## F interstitial in an amorphous ZrO2 stack sandwiched between TiN(001) electrodes, with 5.2 more O atoms per nm², N = 8.6×10¹³ cm⁻², 2.4 Å from the electrode's outermost plane at interface 1
r2SCAN meta-GGA results
remark: one site in one model; only metastable here; includes a wider rearrangement of the stack; another form of the defect shifts it differently; only its sign was checked against measurements
shift of the electron barrier (positive if the effective work function rises): 0.19 eV

## Y on Hf's site in a stack of amorphous HfO2 between TiN(001) electrodes with 5.2 more O per nm², 2.8 Å from the electrode's outer plane at interface 1, at a site bonded to 1 N + 7 O, 8.6×10¹³ per cm²
HSE06 hybrid DFT results
remark: one site in one model; only its sign was checked against measurements
shift of the electron barrier (positive if the effective work function rises): 0.13 eV